First-principles data

formula  symmetry  method  bulk modulus [GPa]
S4SeZn5  R3m  MACE-MPA-0 (machine-learned potential)  66
Co8MoNb2Ta  P3m1  SevenNet-0 (machine-learned potential)  223
GeMgO5Ti  Amm2  DFT-PBEsol  170
Ge3PtSe3Te  P4/mmm  MACE-MPA-0 (machine-learned potential)  72
Cd5S5SeZn  P31m  PET-OMat-S (machine-learned potential)  53
luzonite-type Ga3InN4  -  DFT-PBEsol  171
Ni2PtSi4Ta  Pm  PET-OMat-S (machine-learned potential)  163
CO6Si2  C2  vdW-DF-C09  96
CoMoNiTi  F-43m  PET-OMat-S (machine-learned potential)  189
BiO2Rb  R-3m  SevenNet-l3i5 (machine-learned potential)  64
Ba2O6PbTi  Amm2  MACE-MPA-0 (machine-learned potential)  84
Cd6S4SeTe  P3m1  Stillinger-Weber (force field)  57